Simulation summary

1. α-strontium monouranate: DFT (PBEsol) calculated density 8.02 g/cm3
2. GaN: GaN with 1 O and 3 H added, and 1 Ga and 1 N removed, in charge state +1, structure 4f100c: PBEsol E_rel (start = 0) -0.78 eV